{"formula": "thermal ALD of Ir on Ir(211) from Ir(MeCp)(chd), then HCOOH", "case": "doses: 10 Pa for 2 s then 100 Pa for 10 s, with 5 s purges, chd: 1,3-cyclohexadiene", "xc": "a mean-field microkinetic model on optB88-vdW//rev-vdW-DF2 (worse than guessing on published processes)", "remark": "this model missed its lab check; every site acts as a step edge in the model; the precursor already loosens a ligand as it lands; the model has no sink for the precursor's carbon, so any that stays limits growth; unlimited, CVD-like growth from an endless supply of gas, with solid C favoured", "net areal density of Ir atoms added per cycle at 100 °C [atoms/nm²]": 1.5, "net areal density of Ir atoms added per cycle at 200 °C [atoms/nm²]": 1.7, "net areal density of Ir atoms added per cycle at 300 °C [atoms/nm²]": 55, "net areal density of Ir atoms added per cycle at 400 °C [atoms/nm²]": 74}